Computed values

- Hf_Si near the o-Hf0.5Zr0.5O2(100)/a-SiO2 interface, 5-coordinated site (all O) in amorphous SiO2, 1.0 Å away from interface 2: r²SCAN (remark: one site in one model; a metastable level in HSE06; the same calculation in HSE06 missed its lab check) transition level above valence band of orthorhombic Hf0.5Zr0.5O2 (+1/0) 0.57 eV
- O vacancy plus N close to the interface between orthorhombic-phase Hf0.5Zr0.5O2(100) and amorphous Al2O3, 0.7 Å deep in a-Al2O3, measured from interface 1: HISS (remark: one site in one model; a metastable level in HSE06; the same calculation in HSE06 missed its lab check) transition level above valence band of orthorhombic Hf0.5Zr0.5O2 (0/-1) 3.19 eV